Calculated properties

crystal	space group	case	method	remark	result	experimental value
cinnabar-type mercury selenide	P3221	P = 1 GPa	LDA	-	direction-averaged hole mass mh (harmonic mean) 0.663 m0	HgSe (zinc blende, F-43m) at ambient pressure: hole mass = 0.78 m_e
BaGeV2O8	P-3m1	-	PBEsol	doubtful	direction-averaged hole mass mh (harmonic mean) 1.964 m0	-
rhombohedral cadmium cyanamide (CdCN2)	R-3m	-2.4% biaxial strain parallel to (0001)	r2SCAN	doubtful	direction-averaged hole mass mh (harmonic mean) 0.837 m0	-
2H β-CuCNS	-	uniaxial [11-20] strain of -4.5%, laterally clamped	r2SCAN	-	direction-averaged hole mass mh (harmonic mean) 0.825 m0; energy relative to the unstrained structure 7.292 meV per atom; uniaxial stress (tension positive) -2.845 GPa	-
Cs2Ca2AsSb	P4mm	on the lattice of Cs2Sr2AsSb	PBEsol+D3(BJ)+U+SOC	doubtful	direction-averaged hole mass mh (harmonic mean) 1.239 m0	-
trigonal Rb6OSe2	P-3m1	-	HSE06	doubtful	direction-averaged hole mass mh (harmonic mean) 1.299 m0	-
monoclinic HgZn2Te3	Cm	ordered Cm structure	r2SCAN	-	direction-averaged hole mass mh (harmonic mean) 0.153 m0; energy relative to the ordered Cc structure 7.834 meV per atom	-
triclinic AgAlHBr3	P1	-	PBEsol	-	direction-averaged hole mass mh (harmonic mean) 1.329 m0	-
monoclinic Sr2Li2TiSe5	C2/m	-	r2SCAN	-	direction-averaged hole mass mh (harmonic mean) 0.529 m0	-
monoclinic BeSnPSb	Cc	-	SCAN	doubtful: the gap is so narrow that the bands may be inverted	direction-averaged hole mass mh (harmonic mean) 0.137 m0	-
tetragonal Cs2PtCl4IBr	I4mm	-	PBEsol	-	direction-averaged hole mass mh (harmonic mean) 1.081 m0	-
triclinic MgP4O8	P-1	-	WC	doubtful	direction-averaged hole mass mh (harmonic mean) 1.929 m0	-
tetragonal scheelite BVO	-	-	PBEsol	-	direction-averaged hole mass mh (harmonic mean) 1.159 m0	-
orthorhombic BaPb3O4	Cmmm	-	PBEsol	doubtful: the gap is so narrow that the bands may be inverted	direction-averaged hole mass mh (harmonic mean) 0.094 m0	-
trigonal BaSn2Te3	P-3m1	-	HLE17	-	direction-averaged hole mass mh (harmonic mean) 0.329 m0	-
K3AuS2	R32	-	SG4	-	direction-averaged hole mass mh (harmonic mean) 2.326 m0	-